Calculated properties

Within ωB97M-V/SMD//B3LYP-D4 with no outer waters and a literature proton hydration energy, the aqueous-phase deprotonation reaction [Au(C2H4O2)(OH)(H2O)2]²⁺ → [Au(C2H3O2)(OH)(H2O)2]⁺ + H⁺ (ligand, in any protonation state: acetate) (remark: this method missed its lab check; the method's mean absolute error on like measurements is 4.1 log units) is found to have a pKa value at 25 °C of -11.8 and a standard Gibbs free energy of reaction at 25 °C of -67.2 kJ/mol. a single W interstitial in amorphous SiOₓ, x = 1.5 (charge state q = +1, arithmetic mean over cells) was studied in r2SCAN (remark: not checked against measurements; the glass is a bond-switching model; an electronic state is unsure), where its Em for migration 10 Å away from the lowest-energy site equals 2.75 eV. Within r²SCAN+rVV10, the clean AlN(10-10) surface with an adsorbed Nb_3 cluster (unreacted with the surface) (remark: this method missed its lab check; the flat form isn't level) is found to have a total energy difference, heaped or upright configuration minus flat-lying configuration of 1.67 eV. Within TASK on r²SCAN+rVV10 geometries, 2H-MoS2 (P63/mmc) with 6.25% of the S atoms replaced by F (2.3×10²¹ cm⁻³) (bulk, supercell with neutral dopants, fixed undoped r2SCAN+rVV10 lattice, Wyckoff site symmetry m, spin-orbit coupling omitted) (remark: not checked against measurements; another form is close in energy, and other methods may prefer it) is found to have an energy of the conduction valley at K relative to the valley between Γ and K (undoped host) of -0.071 eV and a change on doping in the energy of the conduction valley at K relative to the valley between Γ and K of -0.024 eV. A C–Al defect pair (C_O–Al_Zr) in ordered Hf0.5Zr0.5O2 (No. 7) (polar orthorhombic phase, Hf and Zr in alternate (001) planes, charge 0, spin 1/2, on the O site with 1 Hf and 2 Zr at a mean 2.11 Å, about C1 symmetry, nucleus: C with 1 O at 1.48 Å, 1 Al at 1.94 Å and 1 Hf at 2.31 Å, part of the defect and with the most spin) was studied in PBEsol on HSE06 geometries, where its isotropic ¹³C hyperfine coupling constant equals 66.3 MHz, its ¹³C anisotropic hyperfine parameter b (A∥ = a + 2b) equals 62.1 MHz and its Voronoi spin population of the atom equals 0.698 electrons. A Ga atom (bonded to 4 O at 1.81 to 1.88 Å) (the lower in coupling of 2 such) in non-crystalline In-Ga oxide of metal composition In:Ga = 1:5 (quenched, defect-free, sample ID 6) was studied in r²SCAN with semicore states (remark: such values missed their lab check; a learned potential made the glass; the sign means little, as η is near 1), where its C_Q (e²qQ/h) of ⁷¹Ga equals -12.9 MHz. an H-containing O vacancy near the interface of Al2O3 on an Ga-terminated GaAs(001) surface (0.1 Å into the amorphous Al2O3 from interface 1, the upper cation-terminated (001) face of GaAs against Al2O3) was studied in HSE06 (remark: one site in one model; this method missed its lab check), where its +1/-1 trap level above the GaAs valence band edge equals 1.14 eV. An O–Ge defect pair (O_i–Ge_La) in hexagonal La2O3 (global-minimum configuration found for each charge state) was studied in DD-r²SCAN (remark: the supercell may bias an open shell's anisotropy; not checked against measurements), where its strain derivative of the defect formation energy, dE_f/dε, for biaxial tension in the (001) plane, q = +2, EF at the VBM equals 196 meV/%, its rate of change of the formation energy with uniaxial-stress tensile strain along [100], q = +2, Fermi energy at the valence band edge, lowest value over orientations equals -29 meV/% and its formation energy change per unit tensile strain under [100] uniaxial stress, highest value over orientations, q = +2, EF at the valence band maximum equals 85 meV/%. Within HSE06-D3(BJ)//r²SCAN+rVV10, a neutral Ga atom on Si's site in H/Si(001)-(2×1) surface (simulation box cross-sectional area: 2.36 nm2) (remark: r2SCAN+rVV10 missed its lab check; a state is metallic, and so sensitive to the k-mesh; its electronic state is in doubt) is found to have a segregation energy from the ninth atomic layer to the top atomic layer, with that site's H gone to the gas as ½ H2 (negative if favourable) of -0.44 eV. Within r2SCAN, the indium arsenide InAs (No. 216) (strained along the (100) plane normal, no lateral cell relaxation) is found to have an in-plane normal stress along [010] at maximum stress (tension positive) of 4.21 GPa, a normal stress along the in-plane direction transverse to [010] at the highest stress (tensile positive, compressive negative) of 4.21 GPa, a minimum In–As distance at maximum stress among atoms that are neighbors in the unstrained crystal of 3 Å and a length of the longest original In–As bond at the stress maximum of 3.00 Å. Within LAK on r²SCAN geometries, a Zn atom (bonded to 4 O; to 5 O without the defect; 3.60 Å from the defect) at interstitial H (charge -1; as H on metal; nearest metals Zn at 1.6 Å, Zn at 1.7 Å, Ga at 3.0 Å, Ga at 3.1 Å and Zn at 3.6 Å) in In-Ga-Zn oxide (amorphous, 1:1:4 metal atomic ratio) (remark: such values missed their lab check; a learned potential made the glass; usually not the lowest form at this charge) is found to have a zinc-67 quadrupolar coupling C_Q of 23.2 MHz. Within PBEsol, the band of the symmetric Si-C stretch of CH3 bonded to Si (mixed with the symmetric Si-O stretch of O bonded to two Si; motion of the slab's own bonds; one mode per cell) at the reacting site after the step O-H* + SiMe3(NC4H8) → O-SiMe2(NC4H8)* + CH4 on (101)-oriented alpha-cristobalite SiO2 with 4.9 Q3 Si-OH surface sites per nm² (computational cell 1.6 nm² in area) (remark: not checked against measurements; the product may have lower forms; less sure, as it couples to atoms that were held; rough, from few k-points) is found to have an infrared band strength per cell, summed over the two in-plane axes of 4.0 km/mol.